Calculated properties

MACE-MPA-0 (machine-learned potential) predicts that the (100) face of intermetallic EuIn4 (C2/m) (t_film = 11.1 Å) has a surface energy of 0.48 J/m².
HISS+SOC predicts that the (001) face of beta-rubidium silanide (t_film = 13.2 Å) (remark: doubtful: it includes the strain energy of another functional's geometry) has a surface energy of 0.18 J/m².
GGA-PBEsol predicts that the (100) surface of In2Al3P2As3 (Imm2) (6.1 Å film) has a surface energy of 0.79 J/m².
r²SCAN+SOC gives the (001) surface of BaIn3Bi2 (C2/m) (7.9 Å film) a surface energy of 0.29 J/m².
rev-vdW-DF2 predicts that the (10-10) face of intermetallic Pt2Ga2Al (P-3m1) (t_film = 11.0 Å) (remark: doubtful: it includes the strain energy of another functional's geometry) has a surface energy of 1.60 J/m².
MACE-MPA-0 (machine-learned potential) predicts that the (11-20) surface of Mg3Ga (P-6m2) (6.4 Å film) has a surface energy of 0.66 J/m².
GGA-PBEsol gives the (110) surface of FeCr2Se4 (C2/m) (10.2 Å film) a surface energy of 0.82 J/m².
mBEEF gives the (110) face of intermetallic Sc2HfIn (P4/mmm) (t_film = 4.6 Å) (remark: doubtful: it includes the strain energy of another functional's geometry) a surface energy of 1.13 J/m².